DFT results

Crystal	Symmetry	Case	Functional	Remark	Result	lab value
Cd4Al6O12Te	I-43m	-	DFT-HSE06	-	computed least direct gap 3.89 eV	-
VSe2I2	C2/m	-	r²SCAN+rVV10	-	density 5.22 g/cm³; energy above competing phases 45 meV/atom; cohesive energy 3.15 eV/atom	-
cubic TiTa3N4	Pm-3m, no. 221	-	DFT-r2SCAN	-	shear modulus 144 GPa; Young's modulus 380 GPa	-
monoclinic BaEuF5	C2/c, no. 15	-	DFT-r2SCAN	-	energy of formation -4.1 eV/atom	-
rhombohedral CrSnS3	R-3, no. 148	-	r²SCAN+rVV10	the magnetic order is undecided	net moment 0.0 μB/atom	-
chalcopyrite magnesium silicon diphosphide (110)	I-42d, no. 122	slab: large	the study of adsorption in HSE06 (starting from r²SCAN's structures)	-	adsorption energy of CO by HSE06 -0.46 eV	-
tetragonal SnGe3	P-4m2, no. 115	-	r²SCAN+rVV10	-	net moment 0.0 μB/atom	-
hexagonal titanium(III) nitride (TiN)	P6_3/mmc, no. 194	no spin	DFT-r2SCAN	-	density 5.38 g/cm³; cohesive energy 6.64 eV/atom; states at Fermi level 0.322 per eV per atom	TiN (face-centred cubic, Fm-3m): density = 5.43 g/cm³; TiN (rock-salt, Fm-3m): cohesive energy = 6.7 eV per atom